[r2SCAN+rVV10] La4BrCl3 [R-3m]: total magnetic moment per atom = 0.0 μB/atom